With r²SCAN+rVV10, we obtain for a surface Ti atom (bonded to 6 O; 1.5 Å below the adsorbate-free surface's top heavy atom) beside intact adsorbed trisilylamine on hydroxylated (001) face of anatase-phase TiO$_2$ bearing 4.7 terminal OH groups per square nanometer (adsorption density 0.78 nm⁻²) (remark: the real surface's full reconstruction is left out) a distance from Ti to its nearest bonded O neighbour of 1.81 Å and a max. Ti-O bond distance of 2.14 Å.